Calculated properties

Zr11PdAu3C10 (space group P-3, no. 147) was studied in r2SCAN, where its net moment equals 0.00 μB per atom.
Within r²SCAN0, Sr16AuZr7O32 (space group P-1) (remark: the magnetic order is undecided) is found to have a net moment of 0.02 μB per atom.
Cs2TcO3F3 (space group R3m, no. 160) was studied in r2SCAN, where its net moment equals 0.00 μB per atom.
Within r²SCAN+rVV10, GdBi15Te16Se16 (space group P1, no. 1) (remark: the magnetic order is undecided) is found to have a net moment of 0.15 μB per atom.
Within r2SCAN, ZrTaVCo3Sn2Bi (space group Cm, no. 8) is found to have a net moment of 0.00 μB per atom.
Within HSE06, La6Be3Sc4Si3O24 (space group I-43d, no. 220) is found to have a net moment of 0.00 μB per atom.
Within r²SCAN+U, Mg3W2O10 (space group P-1, no. 2) (remark: the magnetic order is undecided) is found to have a net moment of 0.07 μB per atom.
Within r2SCAN, La4Ga3 (space group I-43d, no. 220) is found to have a net moment of 0.00 μB per atom.
Ba5Ag2(TeO6)(PO4)2 (space group R-3m, no. 166) was studied in r2SCAN, where its net moment equals 0.00 μB per atom.
Within r2SCAN, LaNi7Pt24 (space group Pm-3m, no. 221) (remark: the magnetic order is undecided) is found to have a net moment of 0.28 μB per atom.
MgTi2N3 (space group P63/mcm, no. 193) was studied in r2SCAN, where its net moment equals 0.00 μB per atom.
Within r2SCAN, Zr2O (space group Pnnm, no. 58) is found to have a net moment of 0.00 μB per atom.
Within r²SCAN+rVV10, K2AgSbS4 (space group I-4, no. 82) is found to have a net moment of 0.00 μB per atom.
NdHfGeTaO8 (space group C2, no. 5) was studied in r2SCAN (remark: 4f moments left out), where its net moment equals 0.00 μB per atom.
Ag3(BF4)Te (space group P213, no. 198) was studied in r²SCAN+rVV10, where its net moment equals 0.00 μB per atom.
Within r2SCAN, RbCa3FeTa3O13 (space group P21) is found to have a net moment of 0.00 μB per atom.
Sr2CdF6 (space group I4/mmm, no. 139) was studied in r²SCAN+rVV10, where its net moment equals 0.00 μB per atom.
Within r²SCAN+rVV10, K2ZrSnTe4 (space group Pbcm) is found to have a net moment of 0.00 μB per atom.
Within r2SCAN, La2SnTe2 (space group P4/nmm) is found to have a net moment of 0.00 μB per atom.
Nb2MoC3 (space group P-3m1) was studied in r2SCAN, where its net moment equals 0.00 μB per atom.
Ir(HF2)3 (space group Im-3, no. 204) was studied in r²SCAN+rVV10, where its net moment equals 0.00 μB per atom.
Within r2SCAN, Hf2Sn2C (space group P-3m1) (remark: the magnetic order is undecided) is found to have a net moment of 0.07 μB per atom.
Within r2SCAN, Ti2Zn2N (space group P-3m1, no. 164) is found to have a net moment of 0.00 μB per atom.
Within r2SCAN, LuMg2 (space group P4/nmm, no. 129) (remark: the magnetic order is undecided) is found to have a net moment of 0.10 μB per atom.
Pb4TiIr3O14 (space group R-3m) was studied in r2SCAN, where its net moment equals 0.00 μB per atom.
Rh2AlSi2 (space group P-3m1, no. 164) was studied in r2SCAN, where its net moment equals 0.00 μB per atom.
LaNi7Pt56 (space group Fm-3m, no. 225) was studied in r2SCAN, where its net moment equals 0.32 μB per atom.
NiCu47Ge6 (space group Pm) was studied in PBEsol, where its net moment equals 0.00 μB per atom.
ZnO (space group P31m, no. 157) was studied in HSE06, where its net moment equals 0.00 μB per atom. In the lab, ZnO (P63mc) shows a saturation moment per atom of 0.0045 μB (298 K, defect-induced magnetism, 480 nm thick film, maximum versus thickness; bulk is diamagnetic, SQUID magnetometry).
Within r2SCAN, Bi2TiO5 (space group P21, no. 4) is found to have a net moment of 0.00 μB per atom.
LiSbSeS (space group Cc) was studied in r²SCAN+rVV10, where its net moment equals 0.00 μB per atom.
Within r²SCANh, Ba3MoO6 (space group P21/c, no. 14) is found to have a net moment of 0.00 μB per atom.